compound, symmetry, system, method, result, measured
ordered Cd0.8Hg0.2S, "P6_3mc, hexagonal", -, PBEsol, "calculated direct gap E_g,dir 0.566 eV", -
ordered W0.5Mo0.5S2, -, "nanosheet, +3.2% uniaxial strain along a shortest lattice vector, other dimensions held", PET-OMat-S+D3(BJ) (machine-learned potential), lowest zone-center optical phonon frequency (negative if imaginary) 142.8 1/cm, -
Cu3YBa2O8, "P4/mmm, tetragonal", "+1.5% biaxial strain in the (100) plane, other dimensions held", PET-OMat-S (machine-learned potential), E_strained − E_unstrained 4.442 meV per atom; average in-plane stress (tensile positive) 3.578 GPa, -
δ-tantalum(III) nitride, "Fm-3m, cubic", -, MACE-MPA-0 (machine-learned potential), formation energy per atom -0.90 eV per atom, "TaN (B35 type, P6/mmm): formation enthalpy -59 kcal/mol (298 K)"